DFT results

## Ta<sub>2</sub>Ti<sub>2</sub>CN (#6)
GGA-PBE results
⟨d⟩ from the Ta site to its 3 NNs: 2.175 Å